Li2PbGeS3Se [Cmm2] (Cm configuration, 44% heteroatomic pairs) was studied in PBEsol (remark: doubtful: it relaxed to a cell whose proportions differ from the given one's by over 8%), where its V/N equals 21.1 A^3/atom.
Within HSE06, Ba2PbMnO6 [P-3m1] (spin spiral, turn angle 120°) is found to have a calculated VBM–CBM gap of 3.13 eV.
ordered Ti0.5Zr0.5Al2 [F-43m] was studied in PBEsol, where its reflectance at 589 nm equals 57.55 %, its index of refraction at 589 nm equals 3.983, its extinction coefficient κ (λ = 589 nm) equals 3.563, its index of refraction at 193 nm equals 0.968 and its extinction coefficient κ (λ = 193 nm) equals 2.955.
Mg4Ag4Bi3Sb [I4mm] was studied in HSE06, where its V/N equals 23.3 A^3/atom.
InAl4N2P3 [R3m] was studied in vdW-DF-cx, where its calculated VBM–CBM gap equals 0.00 eV.
Within MS1, Pt5AuP [P4/mmm] is found to have a near-Fermi-level density of states (DOS, window half-width ≈ 0.2 eV) of 0.669 states/eV per atom.
InPd6Te [P4/mmm] (uniaxially strained by -1% along [110]) was studied in optB88-vdW, where its calculated VBM–CBM gap equals 0.00 eV.
Within r2SCAN, Ba3Lu2Se6 [I4/mmm] is found to have a density ρ of 5.630 g cm⁻³, a mean nearest-neighbor separation of 2.815 Å, a lattice parameter along the a axis of 5.294 Å, a cell length c of 26.01 Å and a mean first-shell distance at the Se site of 2.686 Å.
Within PET-OMat-S (machine-learned potential), Cu2Ag [I4/mmm] is found to have an incompressibility of 119 GPa.
InCu5 [P-3m1] (in the unit cell of AgCu5) was studied in PBEsol, where its near-Fermi-level density of states (DOS, window half-width ≈ 0.2 eV) equals 0.273 states/eV per atom.
C14H18Au2Cl4N2 [C2/m] (under biaxial strain of -0.75% in the (001) plane) was studied in PET-OMat-S+D3(BJ) (machine-learned potential), where its energy relative to the unstrained structure equals 0.133 meV/atom and its half-trace of the in-plane stress tensor (compression negative) equals -0.287 GPa.
CaScSb2 [I4/mmm] was studied in PBEsol, where its density ρ equals 5.048 g cm⁻³, its mean nearest-neighbor separation equals 3.043 Å, its lattice parameter along the a axis equals 4.446 Å, its cell length c equals 21.87 Å and its avg. NN distance at the Sc site (8 neighbors) equals 3.015 Å.
D019 Ti3In [P6_3/mmc] was studied in PBEsol, where its formation enthalpy equals -0.18 eV per atom.
Y2Co5As2 [P4/mmm] was studied in HSE06, where its calculated VBM–CBM gap equals 0.00 eV.
CsRbCu2F6 [I422] was studied in LDA (remark: doubtful: it relaxed to a cell whose proportions differ from the given one's by over 8%), where its calculated VBM–CBM gap equals 0.00 eV.
Within MACE-MPA-0 (machine-learned potential), Ni2Cu7Sn3 [Imm2] is found to have a V/N of 14.0 A^3/atom.
FeSn4 [P4/mcc] (under biaxial strain of +1% in the (001) plane) was studied in optB88-vdW, where its calculated VBM–CBM gap equals 0.00 eV.
Within rVV10, Fe2CoGe [P4/mmm] is found to have a magnetocrystalline anisotropy constant K (K > 0 for an easy axis) of 0.262 MJ/m³, an element-resolved orbital moment for the most magnetic element of 0.051 μB and a polycrystalline Poisson's ratio ν (Hill average) of 0.400.
Within HSE06, GdGaO3 (gadolinium orthogallate) [Pm-3m] (in the unit cell of LaGaO3) (remark: doubtful: the result may have an error that comes from the set-up or the analysis) is found to have a median energy of optical transitions of 11.75 eV.
Within PBEsol, tetragonal tungsten monoboride (10 GPa) is found to have a near-Fermi-level density of states (DOS, window half-width ≈ 0.2 eV) of 0.289 states/eV per atom.
Within HSE06, HgZn3SSe3 [Cm] (+2.4% biaxial strain in the (001) plane, other dimensions held) is found to have a calculated VBM–CBM gap of 1.46 eV.
Within SCAN, ordered Zr0.375Ti0.625Si [Pm] is found to have a near-Fermi-level density of states (DOS, window half-width ≈ 0.4 eV) of 0.350 states/eV per atom.
yavapaiite-type SrGeP2O8 [C2/m] was studied in r2SCAN, where its Debye temperature derived from elastic moduli equals 561.1 K.
Within PBEsol, AgAu3O4 [P-1] (P-1 configuration, 43% heteroatomic pairs) is found to have a V/N of 15.4 A^3/atom.
Within rev-vdW-DF2, WMo2Se4Te2 [P3m1] is found to have a directional harmonic mean hole mass ⟨1/mh*⟩⁻¹ of 0.769 m0.
BiAsSe [Pnma] was studied in r2SCAN, where its V/N equals 27.5 A^3/atom.
Within r2SCAN, FeNiF6 [R-3] (8 GPa) is found to have a V/N of 10.1 A^3/atom.
Cs3SbO4 [Imm2] was studied in SCAN, where its electron effective mass m* equals 0.43 m0.
MgMn4Se2Te3 [I-4m2] (spins antiparallel between neighbouring (100) planes) was studied in GW (G₀W₀@r2SCAN), where its calculated VBM–CBM gap equals 3.09 eV.
Sr2CdSb2 [Cmc2_1] was studied in PBEsol, where its V/N equals 32.5 A^3/atom.
AlHf2NbO8 [I-4m2] (under biaxial strain of -2.4% in the (001) plane) was studied in HSE06, where its calculated smallest valence-to-conduction band gap at the same k-point equals 4.031 eV, its median energy of optical transitions equals 10.42 eV, its energy relative to the unstrained structure equals 18.02 meV/atom and its half-trace of the in-plane stress tensor (compression negative) equals -10.00 GPa.
Co2Pt7 [P-31m] was studied in r2SCAN (remark: doubtful: it includes the strain energy of another functional's geometry), where its formation enthalpy equals -0.09 eV per atom.